TaWSi4 (010) (Cmmm, orthorhombic) (8.0 Å film) was studied in r²SCAN, where its surface energy γ equals 2.25 J/m^2.